Computed values

Formula, Symmetry, System, Method, Remark, Result
CaF2, Fm-3m, "interstitial Sn, in the lowest form on its migration path", DFT-PBEsol, depends on the cell's size; a rival form or path lies close; not checked against measurements, "charge-state +2 relaxation volume, Fermi level pinned to the valence band edge 30.2 Å³; relaxation volume in charge state +2 with the Fermi level at the conduction band minimum 51.8 Å³"
MgO, Fm-3m, "N on O's site next to Na on Mg's site, in its lowest form at each charge", DFT (r2SCAN), not checked against measurements, "charge-state +3 relaxation volume, Fermi level pinned to the valence band edge 25.1 Å³; relaxation volume in charge state +3 with the Fermi level at the conduction band minimum 54.6 Å³"
rutile tin dioxide, -, "Os_Sn, global-minimum configuration found for each charge state", DFT (r2SCAN), not checked against measurements, defect relaxation volume for q = 0 -3.3 Å³
monoclinic hafnium oxide, -, "(Sc_Hf + Cuᵢ) complex, global-minimum configuration found for each charge state", hybrid DFT (HSE06), not checked against measurements, "defect relaxation volume for q = 0 5.3 Å³; dE_f/dε for biaxial strain in the (001) plane, tension positive, q = 0 -86 meV/%; strain coefficient of the formation energy for uniaxial stress along [100], tension positive, charge state q = 0 -47 meV/%"
tetragonal tungsten disilicide, I4/mmm, "Siᵢ, most stable open-site configuration found, dumbbells excluded", DFT (r2SCAN), -, relaxation volume in a 300-site supercell 18.5 Å³
4H-silicon carbide, -, "(As_Si + Be_Si) complex, global-minimum configuration found for each charge state", hybrid DFT (HSE06), not checked against measurements, "defect relaxation volume for q = 0 1.4 Å³; dE_f/dε for biaxial strain in the (001) plane, tension positive, q = 0 -26 meV/%; rate of change of the formation energy with uniaxial-stress tensile strain along [100], q = 0, lowest value over orientations -26 meV/%; strain derivative of the defect formation energy for uniaxial stress along [100] (tensile strain positive), charge state 0, maximum over defect orientations -2 meV/%"
cubic boron arsenide, -, "(Si_As + Hᵢ) complex, global-minimum configuration found for each charge state", DFT (r2SCAN), the pair may not be bound; not checked against measurements, "charge-state -2 relaxation volume, Fermi level pinned to the valence band edge 4.8 Å³; relaxation volume in charge state -2 with the Fermi level at the conduction band minimum 7.0 Å³; minimum dE_f/dε over defect orientations for biaxial tensile strain in the (001) plane, q = -2, E_F at the VBM -66 meV/%; largest (most positive) strain derivative of the formation energy among defect orientations, (001) biaxial tension, charge state -2, Fermi level at the valence band maximum -64 meV/%; rate of change of the formation energy with uniaxial-stress tensile strain along [110], q = -2, Fermi energy at the valence band edge, lowest value over orientations -55 meV/%; upper limit over orientations of the formation energy vs. tensile strain slope, uniaxial stress along [110], charge -2, Fermi energy at the valence band edge -8 meV/%"
orthorhombic disilicon dinitride oxide, Cmc2₁, "Asᵢ, most stable configuration on the diffusion path", DD-r2SCAN, a rival form or path lies close; not checked against measurements, "charge-state +1 relaxation volume, Fermi level pinned to the valence band edge 7.4 Å³; relaxation volume in charge state +1 with the Fermi level at the conduction band minimum 17.6 Å³"
monoclinic gallium oxide, -, "(Li_Ga + Zr_Ga) complex, global-minimum configuration found for each charge state", hybrid DFT (HSE06), not checked against measurements, "charge-state -1 relaxation volume, Fermi level pinned to the valence band edge 11.0 Å³; relaxation volume in charge state -1 with the Fermi level at the conduction band minimum 3.6 Å³; dΔE_f/dε for (001) in-plane biaxial strain (positive in tension), q = -1, ε_F = 0 at the VBM -154 meV/%; linear coefficient of E_f(ε) for uniaxial stress in the [100] direction, ε > 0 in tension, charge state -1, ε_F at the VBM -43 meV/%"
cubic Sc2O3, Ia-3, "Al on Sc's site next to N on O's site, in its lowest form at each charge", hybrid DFT (HSE06), the pair may not be bound; not checked against measurements, "charge-state -1 relaxation volume, Fermi level pinned to the valence band edge -4.7 Å³; relaxation volume in charge state -1 with the Fermi level at the conduction band minimum -6.0 Å³; minimum dE_f/dε over defect orientations for biaxial tensile strain in the (001) plane, q = -1, E_F at the VBM 58 meV/%; largest (most positive) strain derivative of the formation energy among defect orientations, (001) biaxial tension, charge state -1, Fermi level at the valence band maximum 63 meV/%; rate of change of the formation energy with uniaxial-stress tensile strain along [110], q = -1, Fermi energy at the valence band edge, lowest value over orientations 5 meV/%; upper limit over orientations of the formation energy vs. tensile strain slope, uniaxial stress along [110], charge -1, Fermi energy at the valence band edge 39 meV/%"
diamond cubic silicon, -, "(Pt_Si + Zn_Si) complex, global-minimum configuration found for each charge state", DD-r2SCAN, -, "defect relaxation volume for q = 0 -2.0 Å³; dE_f/dε for biaxial strain in the (001) plane, tension positive, q = 0 15 meV/%; rate of change of the formation energy with uniaxial-stress tensile strain along [110], q = 0, lowest value over orientations -10 meV/%; strain derivative of the defect formation energy for uniaxial stress along [110] (tensile strain positive), charge state 0, maximum over defect orientations 24 meV/%"
PtAl2, Fm-3m, "Ar trapped at a vacancy of Pt, Ar next to 8 Al", DFT (r2SCAN), "rough, from a coarse k-mesh", relaxation volume 28.6 Å³
TiSi2, Cmcm, "Br migration by the interstitial mechanism, at rest Br takes a site of Si and pushes that atom out, at the highest saddle for diffusion within the (010) plane, Br next to 8 Si and 2 Ti, host Si displaced off the lattice sites", DFT (r2SCAN), "rough, from a coarse k-mesh", relaxation volume 34.9 Å³
beta-silicon nitride, P6₃/m, "(Ge_Si + Hf_Si) complex, global-minimum configuration found for each charge state", hybrid DFT (HSE06), not checked against measurements, "charge-state -2 relaxation volume, Fermi level pinned to the valence band edge 16.4 Å³; relaxation volume in charge state -2 with the Fermi level at the conduction band minimum 12.0 Å³; dΔE_f/dε for (001) in-plane biaxial strain (positive in tension), q = -2, ε_F = 0 at the VBM -608 meV/%; rate of change of the formation energy with uniaxial-stress tensile strain along [100], q = -2, Fermi energy at the valence band edge, lowest value over orientations -268 meV/%; upper limit over orientations of the formation energy vs. tensile strain slope, uniaxial stress along [100], charge -2, Fermi energy at the valence band edge -85 meV/%"
quartz-type germanium dioxide, -, "(F_O + F_O) complex, global-minimum configuration found for each charge state", hybrid DFT (HSE06), the pair may not be bound; energies and stresses disagree on it; not checked against measurements, "charge-state -2 relaxation volume, Fermi level pinned to the valence band edge 0.9 Å³; relaxation volume in charge state -2 with the Fermi level at the conduction band minimum -17.0 Å³"
rhombohedral lanthanum aluminate, R-3c, "Cr_Al, global-minimum configuration found for each charge state", DFT (r2SCAN), "rough, as the host's stress is far from linear; not checked against measurements", "charge-state +1 relaxation volume, Fermi level pinned to the valence band edge 2.1 Å³; relaxation volume in charge state +1 with the Fermi level at the conduction band minimum 1.2 Å³"
quartz (silica), P3₂21, "(F_O + Zr_Si) complex, global-minimum configuration found for each charge state", DFT (r2SCAN), not checked against measurements, "charge-state +1 relaxation volume, Fermi level pinned to the valence band edge 10.5 Å³; relaxation volume in charge state +1 with the Fermi level at the conduction band minimum 25.4 Å³; dΔE_f/dε for (001) in-plane biaxial strain (positive in tension), q = +1, ε_F = 0 at the VBM -48 meV/%; rate of change of the formation energy with uniaxial-stress tensile strain along [100], q = +1, Fermi energy at the valence band edge, lowest value over orientations -62 meV/%; upper limit over orientations of the formation energy vs. tensile strain slope, uniaxial stress along [100], charge +1, Fermi energy at the valence band edge 24 meV/%"
ZrSiO4, I41/amd, "interstitial K, in the lowest form on its migration path", hybrid DFT (HSE06), not checked against measurements, "charge-state +1 relaxation volume, Fermi level pinned to the valence band edge 16.2 Å³; relaxation volume in charge state +1 with the Fermi level at the conduction band minimum 20.6 Å³"
wurtzite zinc oxide, -, "(S_O + V_Zn) complex, global-minimum configuration found for each charge state", DFT (r2SCAN), not checked against measurements, "defect relaxation volume for q = 0 3.0 Å³; dE_f/dε for biaxial strain in the (001) plane, tension positive, q = 0 -77 meV/%; rate of change of the formation energy with uniaxial-stress tensile strain along [100], q = 0, lowest value over orientations -33 meV/%; strain derivative of the defect formation energy for uniaxial stress along [100] (tensile strain positive), charge state 0, maximum over defect orientations -14 meV/%"
alpha-Al2O3, R-3c, "Pb on Al's site, in its lowest form at each charge", DD-r2SCAN, not checked against measurements, "charge-state -1 relaxation volume, Fermi level pinned to the valence band edge 18.9 Å³; relaxation volume in charge state -1 with the Fermi level at the conduction band minimum 10.9 Å³; dΔE_f/dε for (001) in-plane biaxial strain (positive in tension), q = -1, ε_F = 0 at the VBM -738 meV/%; linear coefficient of E_f(ε) for uniaxial stress in the [100] direction, ε > 0 in tension, charge state -1, ε_F at the VBM -260 meV/%"
HfSiO4, I41/amd, "La on Hf's site next to Y on Hf's site, in its lowest form at each charge", HSEsol, not checked against measurements, "charge-state +1 relaxation volume, Fermi level pinned to the valence band edge 26.2 Å³; relaxation volume in charge state +1 with the Fermi level at the conduction band minimum 29.8 Å³"
zinc-blende gallium phosphide, F-43m, "Ruᵢ, most stable configuration on the diffusion path", hybrid DFT (HSE06), not checked against measurements, defect relaxation volume for q = 0 8.3 Å³
orthorhombic dimolybdenum carbide, Pbcn, "Fᵢ diffusion, at the top of the highest barrier on the 3D diffusion pathway, 4 Mo and 3 C neighboring F", DFT (r2SCAN), "rough, from a coarse k-mesh", relaxation volume 12.1 Å³
wurtzite GaN, P63mc, "Cd on Ga's site next to interstitial F, in its lowest form at each charge", hybrid DFT (HSE06), not checked against measurements, "charge-state -1 relaxation volume, Fermi level pinned to the valence band edge 16.5 Å³; relaxation volume in charge state -1 with the Fermi level at the conduction band minimum 10.4 Å³; dΔE_f/dε for (001) in-plane biaxial strain (positive in tension), q = -1, ε_F = 0 at the VBM -292 meV/%; rate of change of the formation energy with uniaxial-stress tensile strain along [100], q = -1, Fermi energy at the valence band edge, lowest value over orientations -109 meV/%; upper limit over orientations of the formation energy vs. tensile strain slope, uniaxial stress along [100], charge -1, Fermi energy at the valence band edge -90 meV/%"
monoclinic zirconia, P2₁/c, "(C_O + Ta_Zr) complex, global-minimum configuration found for each charge state", DD-r2SCAN, not checked against measurements, "charge-state -1 relaxation volume, Fermi level pinned to the valence band edge 3.1 Å³; relaxation volume in charge state -1 with the Fermi level at the conduction band minimum 2.8 Å³; dΔE_f/dε for (001) in-plane biaxial strain (positive in tension), q = -1, ε_F = 0 at the VBM -11 meV/%; linear coefficient of E_f(ε) for uniaxial stress in the [100] direction, ε > 0 in tension, charge state -1, ε_F at the VBM -57 meV/%"
zinc-blende ZnSe, F-43m, "P on Se's site, in its lowest form at each charge", HSEsol, not checked against measurements, "defect relaxation volume for q = 0 -4.0 Å³; dE_f/dε for biaxial strain in the (001) plane, tension positive, q = 0 14 meV/%; rate of change of the formation energy with uniaxial-stress tensile strain along [110], q = 0, lowest value over orientations -8 meV/%; strain derivative of the defect formation energy for uniaxial stress along [110] (tensile strain positive), charge state 0, maximum over defect orientations 22 meV/%"
tetragonal Ru₂Al₃, I4/mmm, "bound He–vacancy pair, with the vacancy on the Ru site,, He coordinated by 9 Al and 5 Ru", DFT (r2SCAN), "rough, from a coarse k-mesh", relaxation volume 2.4 Å³
C, Fd-3m, "Sn on C's site next to a vacancy of C, in its lowest form at each charge", hybrid DFT (HSE06), -, "charge-state -2 relaxation volume, Fermi level pinned to the valence band edge 11.3 Å³; relaxation volume in charge state -2 with the Fermi level at the conduction band minimum 9.6 Å³; dΔE_f/dε for (001) in-plane biaxial strain (positive in tension), q = -2, ε_F = 0 at the VBM -586 meV/%; rate of change of the formation energy with uniaxial-stress tensile strain along [110], q = -2, Fermi energy at the valence band edge, lowest value over orientations -448 meV/%; upper limit over orientations of the formation energy vs. tensile strain slope, uniaxial stress along [110], charge -2, Fermi energy at the valence band edge -132 meV/%"
Mo3Si, Pm-3n, "interstitial He, another low site, He next to 3 Mo and 1 Si, 1.66 Å from the nearest ideal Si site", DFT (r2SCAN), "rough, from a coarse k-mesh", relaxation volume 7.5 Å³
tetragonal tantalum trialuminide, I4/mmm, "(Oᵢ + V_Ta) complex, Strukturbericht D0_22", DFT (r2SCAN), -, relaxation volume in a 256-site supercell -0.9 Å³; nearest defect atom–Al distance 1.98 Å; d(O–vac) 1.59 Å; Bader net charge of the oxygen atom forming the defect -1.90 e
zinc-blende ZnTe, -, "(V_Te + V_Te) complex, global-minimum configuration found for each charge state", DFT (r2SCAN), the pair may not be bound; not checked against measurements, "charge-state +4 relaxation volume, Fermi level pinned to the valence band edge 69.6 Å³; relaxation volume in charge state +4 with the Fermi level at the conduction band minimum 134.3 Å³; minimum dE_f/dε over defect orientations for biaxial tensile strain in the (001) plane, q = +4, E_F at the VBM -200 meV/%; largest (most positive) strain derivative of the formation energy among defect orientations, (001) biaxial tension, charge state +4, Fermi level at the valence band maximum -193 meV/%; rate of change of the formation energy with uniaxial-stress tensile strain along [110], q = +4, Fermi energy at the valence band edge, lowest value over orientations -102 meV/%; upper limit over orientations of the formation energy vs. tensile strain slope, uniaxial stress along [110], charge +4, Fermi energy at the valence band edge -89 meV/%"
wurtzite aluminum nitride, -, "(B_Al + S_N) complex, global-minimum configuration found for each charge state", DD-r2SCAN, not checked against measurements, "charge-state +1 relaxation volume, Fermi level pinned to the valence band edge 2.2 Å³; relaxation volume in charge state +1 with the Fermi level at the conduction band minimum 9.2 Å³; dΔE_f/dε for (001) in-plane biaxial strain (positive in tension), q = +1, ε_F = 0 at the VBM 43 meV/%; rate of change of the formation energy with uniaxial-stress tensile strain along [100], q = +1, Fermi energy at the valence band edge, lowest value over orientations -5 meV/%; upper limit over orientations of the formation energy vs. tensile strain slope, uniaxial stress along [100], charge +1, Fermi energy at the valence band edge 56 meV/%"